According to r2SCAN, trigonal Ga$_{9}$As$_{8}$N in P31m has an atomic volume of 21 Å3/atom. At the r2SCAN+rVV10 level, cubic Cs$_{2}$HgTe (cesium mercury telluride) in Fm-3m shows a VB1–VB2 splitting of 0.05 eV. At the r2SCAN level, orthorhombic CrMnB$_{4}$ (chromium manganese boride) in Immm shows a Cr 3d partial density of states at the Fermi level per eV per Cr atom of 0.73, a Mn 3d partial density of states at the Fermi level per eV per Mn atom of 0.46 and a B 2p partial density of states at the Fermi level per eV per B atom of 0.10. According to r2SCAN+rVV10, tetragonal K$_{2}$MgSnTe$_{4}$ (potassium magnesium tin telluride) in I-42m has a VB1–VB2 splitting of 0.05 eV. According to r2SCAN+U, trigonal NaAgNpBr$_{6}$ (sodium silver neptunium bromide) in P-31c has a total magnetic moment per atom of 0.0 μ_B/atom. According to r2SCAN, monoclinic BiGaO$_{3}$ (bismuth gallium oxide) in Cm has a calculated SOC-corrected minimum direct gap of 3.11 eV. At the r2SCAN level, orthorhombic ZrPdGe (zirconium palladium germanide) in Pnma shows an average Zr Bader charge of 1.60 e, an average Pd Bader charge of -0.79 e and an average Ge Bader charge of -0.81 e. According to r2SCAN, hexagonal LaSc$_{2}$Cu$_{9}$ intermetallic in P6$_{3}$/mmc has a real part of the dielectric constant at a wavelength of 633 nm of -9.6 and an imaginary relative permittivity (2nk) at 633 nm of 12. According to r2SCAN, hexagonal LaRhZn intermetallic in P-62m has an unscreened free-electron (Drude) plasma energy of 3.53 eV, a lowest unscreened intraband plasma energy over electric-field directions of 3.42 eV, a lowest plasmon energy of 11.39 eV, a plasmonic quality factor −ε$_{1}$/ε$_{2}$ at 633 nm of 0.01, a solar absorptance α$_{s}$ (opaque) of 39 % and a fraction of daylight transmitted by a 10-nm-thick film of 21 %. At the r2SCAN+rVV10 level, rhombohedral K$_{3}$Na$_{3}$ScCl$_{8}$ (potassium sodium scandium chloride) in R-3m shows an energy above the convex hull of 51 meV per atom, a crystal binding energy relative to isolated atoms of 3.59 eV/atom and a D$_{calc}$ of 2.13 g/cc. According to r2SCAN shifted to the HSE06 gap with spin–orbit coupling, BiInTe in Pnma has a calculated E$_{onset}$ − E$_{g}$ of 0.01 eV, a threshold energy for direct absorption of 10 per micrometer of 1.02 eV, an α$_{dir}$(589 nm) of 34 per μm and an ideal PCE at 0.5 μm absorber thickness (direct transitions only) of 12.6 %. At the r2SCAN level, monoclinic Pd$_{3}$Pt$_{4}$In$_{2}$ intermetallic in C2/m shows a principal component of the electric field gradient at the indium site of -2.54 ×10²¹ V/m², an asymmetry parameter of the electric field gradient at In of 0.38, a magnitude of the In quadrupole coupling constant of 47.4 MHz and a highest ν$_{NQR}$(In) of 7.81 MHz.